{"formula": "GaIn2N3", "sg": "P31m, trigonal", "xc": "r²SCAN", "a-axis length [Å]": 5.934, "unit-cell parameter c [Å]": 5.565}
{"formula": "Tl3CO3F", "sg": "P63/m, hexagonal", "xc": "GGA-PBEsol", "a-axis length [Å]": 7.469, "unit-cell parameter c [Å]": 5.962}